{"compound": "AlMe3 adsorbed on Si0.5Ge0.5(100)-(2×1), with one H on each dimer atom", "system": "coverage 0.82 per nm², intact", "method": "ωB97M-V//r2SCAN+rVV10", "remark": "not checked against measurements; one random arrangement of the alloy; at best metastable, as a reacted form is lower in r2SCAN+rVV10", "ΔE_ads relative to ½ Al2(CH3)6(g) [eV]": -0.12}
{"compound": "one He atom on free-standing graphene with a six-atom hole (one ring)", "method": "RPBE-D3(0) on r2SCAN+rVV10 geometries", "remark": "r2SCAN+rVV10 missed its lab check on the few such cases measured", "E(physisorbed system) − E(clean surface) − E(free adsorbate) [eV]": -0.028}
{"compound": "one He atom on free-standing monolayer 1H-MoS2 with two neighbouring S vacancies in the upper face", "method": "rev-vdW-DF2 on r2SCAN+rVV10 geometries", "remark": "r2SCAN+rVV10 missed its lab check on the few such cases measured", "adsorption energy (in its physisorption well on the upper side, negative if bound) [eV]": -0.021}
{"compound": "atomic H on the Ru/Si-terminated CsCl-type RuSi(110) surface", "system": "1.4 H atoms/nm², most stable site", "method": "r2SCAN+rVV10 on rescaled rev-vdW-DF2 geometries", "remark": "the same calculation in rev-vdW-DF2 missed its lab check on pure metals", "H binding energy on the surface relative to half a gas-phase H2 molecule (negative if exothermic) [eV]": -0.28}
{"compound": "AlMe3 adsorbed on bare α-Al2O3(1-102)", "system": "coverage 0.82 per nm², intact", "method": "rev-vdW-DF2//r2SCAN+rVV10", "remark": "not checked against measurements", "ΔE_ads relative to ½ Al2(CH3)6(g) [eV]": -1.83}
{"compound": "AlMe3 adsorbed on α-quartz SiO2(10-10) with 7.6 vicinal silanols per nm²", "system": "coverage 0.76 per nm², intact", "method": "rev-vdW-DF2//r2SCAN+rVV10", "remark": "the same calculation in r2SCAN+rVV10 missed its lab check", "ΔE_ads relative to ½ Al2(CH3)6(g) [eV]": -0.50}
{"compound": "BH3/fluorinated m-HfO2(-111) (18.3 F nm⁻²)", "system": "coverage 0.76 per nm², intact", "method": "HSE06-D3//r2SCAN+rVV10", "remark": "not checked against measurements; the surface is metastable, as it has a lower form", "adsorption energy using one-half the total energy of free B2H6 as the zero [eV]": 0.27}
{"compound": "atomic H on the Co/Si-terminated CoSi2(110) surface", "system": "1.2 H atoms/nm², most stable site", "method": "RPBE on rescaled rev-vdW-DF2 geometries", "remark": "the same calculation in rev-vdW-DF2 missed its lab check on pure metals", "H binding energy on the surface relative to half a gas-phase H2 molecule (negative if exothermic) [eV]": -0.12}
{"compound": "AlCl3 adsorbed on a free sheet of graphene", "system": "coverage 0.77 per nm², intact", "method": "rev-vdW-DF2//r2SCAN+rVV10", "remark": "not checked against measurements", "adsorption energy using one-half the total energy of free Al2Cl6 as the zero [eV]": 0.14}
{"compound": "atomic nitrogen on Mo(111)", "system": "1.9 N atoms/nm², most stable site", "method": "rev-vdW-DF2", "remark": "this method missed its lab check on pure metals", "adsorption energy for NH3(g) + * → N* + 3/2 H2(g) (negative if exothermic) [eV]": -0.73}
{"compound": "atomic C on the Al-terminated RuAl(100) surface", "system": "1.4 C atoms/nm², most stable site", "method": "rev-vdW-DF2", "remark": "this method missed its lab check on pure metals", "C adsorption energy relative to gas-phase CH4 − 2 H2 (negative = exothermic) [eV]": 2.44}
{"compound": "AlMe3 adsorbed on Ge(110) with one H on each top Ge atom", "system": "coverage 0.74 per nm², intact", "method": "RPBE-D3//r2SCAN+rVV10", "remark": "not checked against measurements", "ΔE_ads relative to ½ Al2(CH3)6(g) [eV]": -0.05}